formula, system, functional, remark, energy relative to the polar Pca21 phase [meV per formula unit]
monoclinic (P21/c) Hf0.75Zr0.25O2 with Ge on 6.25% of the cation sites, "stress-free, one quasi-random Hf23Zr7Ge2O64 cell", DFT-r2SCAN, not checked against measurements, -51.4
monoclinic (P21/c) Hf0.25Zr0.75O2 with Mg on 6.25% of the cation sites and compensating vacancies on 3.12% of the O sites, "stress-free, one quasi-random Zr23Hf7Mg2O62 cell", DFT-r2SCAN, not checked against measurements, -53.5
antipolar orthorhombic (Pbca) Hf0.25Zr0.75O2 with Ti on 3.12% of the cation sites, "stress-free, one quasi-random Zr24Hf7TiO64 cell", DFT (LDA), not checked against measurements, -13.7
monoclinic (P21/c) Hf0.25Zr0.75O2 with Sr on 3.12% of the cation sites and compensating vacancies on 1.56% of the O sites, "stress-free, one quasi-random Zr24Hf7SrO63 cell", DFT (LDA), not checked against measurements, -28.2
antipolar orthorhombic (Pbca) ZrO2 with Ba on 3.12% of the cation sites and Nb on 6.25% of the cation sites, "stress-free, one quasi-random Zr29Nb2BaO64 cell", DFT (LDA), not checked against measurements, -15.3
"Hf0.5Zr0.5O2:Al,W (12.5 and 6.25 cat%, respectively) in the monoclinic P21/c phase", "stress-free, one quasi-random Hf13Zr13Al4W2O64 cell", HSE06 on r²SCAN+rVV10 geometries, not checked against measurements, -79.0
monoclinic P21/c Hf0.25Zr0.75O2 with 3.12% cation-site Mg doping and 1.56% of O sites vacant for charge compensation, "stress-free, one quasi-random Zr24Hf7MgO63 cell", DFT-r2SCAN, not checked against measurements, -52.4
monoclinic (P21/c) ZrO2 with Ge on 3.12% of the cation sites and Sn on 3.12% of the cation sites, "stress-free, one quasi-random Zr30GeSnO64 cell", HSE06 on r²SCAN+rVV10 geometries, not checked against measurements, -57.1
antipolar Pbca phase of Hf0.5Zr0.5O2 with 6.25% cation-site Al and 3.12% anion-site Cl substitution, "stress-free, one quasi-random Hf15Zr15Al2O62Cl2 cell", DFT (LDA), not checked against measurements, 2.8
"Hf0.5Zr0.5O2:Y,Mo (12.5 and 6.25 cat%, respectively) in the monoclinic P21/c phase", "stress-free, one quasi-random Hf13Zr13Y4Mo2O64 cell", HSE06 on r²SCAN+rVV10 geometries, not checked against measurements, -42.4
"scandium- and phosphorus-codoped HfO2, space group Pbcn (No. 60), cation-site fractions 6.25% Sc and 6.25% P", "stress-free, one quasi-random Hf28Sc2P2O64 cell", DFT-PBEsol, not checked against measurements, 42.7
P21/c monoclinic ZrO2 in which N occupies 3.12% and Cl occupies 3.12% of the anion sites, "stress-free, Zr32O60N2Cl2 cell", DFT-r2SCAN, not checked against measurements, -59.8